Computed values

r2SCAN meta-GGA predicts that the point defect O<sub>i</sub> in Hf2 Ir1 Re1 (space group Fm-3m, cubic) has a binding energy of a single interstitial O atom of 1.65 eV, an excess volume of the cell with one added O atom over the pristine cell of 7.2 Å³ and a change in total cell magnetisation on addition of one oxygen atom of 0.00 μB. r2SCAN meta-GGA predicts that interstitial O in Ba10V6O25 (space group P-6) has a binding energy of a single interstitial O atom of 0.80 eV, an excess volume of the cell with one added O atom over the pristine cell of -15.7 Å³ and a change in total cell magnetisation on addition of one oxygen atom of 0.00 μB. r2SCAN meta-GGA predicts that the point defect O<sub>i</sub> in Hf2 Sn1 (space group P6<sub>3</sub>/mmc, hexagonal) has a binding energy of a single interstitial O atom of 3.33 eV, an excess volume of the cell with one added O atom over the pristine cell of 13.9 Å³ and a change in total cell magnetisation on addition of one oxygen atom of 0.00 μB. r2SCAN meta-GGA predicts that the point defect O<sub>i</sub> in Sn4 Ti5 (space group P6<sub>3</sub>/mcm, hexagonal) has a binding energy of a single interstitial O atom of 2.87 eV, an excess volume of the cell with one added O atom over the pristine cell of 11.4 Å³ and a change in total cell magnetisation on addition of one oxygen atom of -2.91 μB. r2SCAN+U predicts that the point defect O<sub>i</sub> in schafarzikite (FeSb<sub>2</sub>O<sub>4</sub>) has a binding energy of a single interstitial O atom of 1.27 eV, an excess volume of the cell with one added O atom over the pristine cell of -11.1 Å³, a change in total cell magnetisation on addition of one oxygen atom of 2 μB and an abs(ΔV) for one added O atom of 11.1 Å³. r2SCAN+U predicts that the point defect O<sub>i</sub> in Mn2 O5 Sr2 (space group Pbam, orthorhombic) has a binding energy of a single interstitial O atom of 1.39 eV, an excess volume of the cell with one added O atom over the pristine cell of -0.5 Å³, a change in total cell magnetisation on addition of one oxygen atom of 0.00 μB and an abs(ΔV) for one added O atom of 0.5 Å³. r2SCAN meta-GGA predicts that the point defect O<sub>i</sub> in Cr3Si-type Nb<sub>3</sub>Sb (remark: in a cell of 16 atoms) has a binding energy of a single interstitial O atom of 2.32 eV and an excess volume of the cell with one added O atom over the pristine cell of 10.8 Å³. r2SCAN+U predicts that the point defect O<sub>i</sub> in Ba1 Fe2 La2 O7 (space group P4<sub>2</sub>/mnm, tetragonal) has a binding energy of a single interstitial O atom of -0.38 eV, an excess volume of the cell with one added O atom over the pristine cell of 7.9 Å³, a change in total cell magnetisation on addition of one oxygen atom of 0.00 μB and an abs(ΔV) for one added O atom of 7.9 Å³.